DFT results

| compound | symmetry | case | theory | remark | result |
|---|---|---|---|---|---|
| V6Cr5Al | C2/m | Mn substituting for V (next to 1 Al, 7 Cr and 6 V), 1 in 12 | r2SCAN+rVV10 | - | N(E) within ~0.4 eV of E_F 0.789 states/eV per atom |
| Sn3Pb3S2Se4 | P-3m1 | (10-10) facet, 3.6-Å-thick slab | HSE06 | - | theoretical bandgap 1.26 eV |
| Pt | - | Nb_Pt, 6.25% Nb doping | PBEsol | - | N(E) within ~0.4 eV of E_F 1.166 states/eV per atom |
| Al2In4P5Sb | P1 | V_In^0 (site 3 of 4), relative to the pure elements, supercell of 48 atoms | PET-OMAD-S (machine-learned potential) | - | ΔE_f 3.69 eV |
| D022 Pd3Nb | I4/mmm | Cd_Nb, on 1 of 9 sublattice sites | r²SCAN | - | unit cell dimension a 3.917 Å; c lattice constant 8.000 Å; average distance from the dopant site to its 12 nearest neighbors 2.840 Å; relative change in volume per atom 0.476 % |
| ordered Hg0.4Zn0.6Se | Cm | V_Se^0 (site 2 of 5), relative to the pure elements, supercell of 30 atoms | HSE06 | - | ΔE_f 1.76 eV |
| kingstonite (Rh3S4) | C2/m | V_S^0 (site 1 of 4), S-rich limit, 42-atom supercell | HSE06 | doubtful: it includes the strain energy of another functional's geometry | ΔE_f 2.88 eV |
| Ti2As | Pnma | Sn_As, on 1 of 8 sublattice sites | HSE06 | - | ΔE_sub 2.52 eV |
| Bi2Y6Sb3Te | C2/m | Sb_i^0, relative to the pure elements, supercell of 36 atoms | r2SCAN+D3(BJ)-ATM | doubtful: it includes the strain energy of another functional's geometry | ΔE_f 3.48 eV |
| CmCl3 | P63/m | (10-10) surface, 19.1 Å film | HSE12 | doubtful: it includes the strain energy of another functional's geometry | surface energy γ 0.09 J/m² |
| Sn2NbHfS8 | Pm | two-dimensional (2D) nanosheet, 1 layer thick | MS-PBEl | doubtful: it includes the strain energy of another functional's geometry | formation energy from the elements -0.77 eV atom⁻¹ |
| ZrHfAsP | R3m | P_i^0, relative to the pure elements, supercell of 28 atoms | PET-MAD-S 1.6 (machine-learned potential) | - | ΔE_f 2.01 eV |
| SrZnGa2Sn | Imm2 | neutral Sn interstitial, 25-atom cell | r2SCAN+rVV10 | - | N(E) within ~0.4 eV of E_F 0.283 states/eV per atom |
| stannite SnHgCu2Te4 | - | Ni_Sn, on 1 of 4 sublattice sites | HSE06 | doubtful | highest spin moment of any atom 1.256 μB |
| InSbS2 | R-3m | - | r²SCAN | - | N(E) within ~0.4 eV of E_F 0.163 states/eV per atom |
| Ag5Se | P-62m | - | PBEsol | - | unit cell dimension a 5.041 Å; c lattice constant 4.708 Å; density ρ 9.911 g/cm3; mean nearest-neighbour distance 2.888 Å; minimum nearest-neighbour distance 2.884 Å |
| Ba2Pd6AlSb | R-3m | (11-20) surface, 13.7 Å film | optB88-vdW | doubtful: it includes the strain energy of another functional's geometry | surface energy γ 0.84 J/m² |
| Pb3SSeTe | P3m1 | Pb_Te^0 (site 1 of 2), 36-atom supercell | PBEsol | doubtful | net spin magnetization integrated over the cell 0.500 μB; highest spin moment of any atom 0.125 μB |
| ordered ZnS0.25Se0.75 | Cm | V_S^0, relative to the pure elements, supercell of 32 atoms | PET-OMAD-S (machine-learned potential) | - | ΔE_f 3.55 eV |
| CaLa2Cu4Si4 | Immm | neutral Cu vacancy (4-fold site), 33-atom cell, from the pure elements | PBEsol | - | ΔE_f 1.50 eV |
| β-PbO2 | P42/mnm | (001) surface, 8.5 Å film | optPBE-vdW | doubtful: it includes the strain energy of another functional's geometry | surface energy γ 1.25 J/m² |
| TaNb3W3Mo | R3m | Hf substituting for Ta, 1 in 4 | r2SCAN+SOC | - | N(E) within ~0.4 eV of E_F 0.762 states/eV per atom |
| MnMg2Cl6 | - | S_Cl (next to 1 Mg and 2 Mn) in a sheet, on 1 of 18 sublattice sites | LDA | - | net spin magnetization integrated over the cell 14 μB; highest spin moment of any atom 4.372 μB |
| LaPTe | - | (010)-oriented film, film thickness ~8 Å, plane indexed on the ordered lattice, S replacing the outermost Te atoms | optB88-vdW | - | electron affinity (EA) 3.93 eV |
| MgY2AlN | P4/mmm | neutral Mg vacancy, 30-atom cell | r²SCAN | - | average displacement of first-nearest-neighbor atoms away from the defect site 0.128 Å; maximum atomic displacement in the host lattice 0.128 Å |
| TiNb2TaC4 | P4/mmm | neutral C vacancy (next to 2 Nb, 2 Ta and 2 Ti), 32-atom cell, from the pure elements | HSE06 | doubtful: it includes the strain energy of another functional's geometry | ΔE_f 0.35 eV |
| Al5Co4Ta | P4/mmm | (101) facet, 8.3-Å-thick slab | HSE06 | doubtful: it includes the strain energy of another functional's geometry | surface energy γ 3.03 J/m² |
| PdTi | - | (010)-oriented film, film thickness ~11 Å, plane indexed on the ordered lattice, Pt replacing the outermost Pd atoms | r²SCAN | - | work function 4.13 eV |
| Pt2FeTi | P4/mmm | V_Fe^0, 32-atom supercell | r²SCAN | doubtful | N(E) within ~0.4 eV of E_F 0.468 states/eV per atom; spin polarisation near the Fermi level -56.24 %; net spin magnetization integrated over the cell 13.52 μB; highest spin moment of any atom 2.927 μB |
| Hf4SeSTe6 | P3m1 | - | rev-vdW-DF2 | - | formation energy from the elements -1.00 eV atom⁻¹ |
| Y2PtGa8 | P4/mmm | neutral Pt vacancy, 44-atom cell, from the pure elements | PBEsol | - | ΔE_f 2.52 eV |
| Nb3VGa2C2 | P3m1 | - | PBEsol | - | formation energy from the elements -0.59 eV atom⁻¹ |